monolayer ZrS2 on a polar monolayer of CuInP2Se6, √3×√3 on 1×1 cells, rotated by 30°, the polar layer strained to fit, as the polar layer's dipole switches from away from ZrS2 to toward it by rev-vdW-DF2 (remark: not checked against measurements; rough, as the gap is nearly or fully closed) → electrostatic potential step change, top minus bottom vacuum 0.590 V, Δ[E_VBM(ZrS2) − E_VBM(polar layer)] -0.257 eV, shift in CB offset, ZrS2 edge minus polar-layer edge -0.277 eV, change in the atom-averaged electrostatic potential difference V(ZrS2) − V(polar layer) 0.268 V